DFT results

According to rev-vdW-DF2, breakdown of CC(O)O already adsorbed on iridium (211) into CO2* and adsorbed C (remark: this method missed its lab check) has an E_a from the adsorbed reactant of 1.07 eV.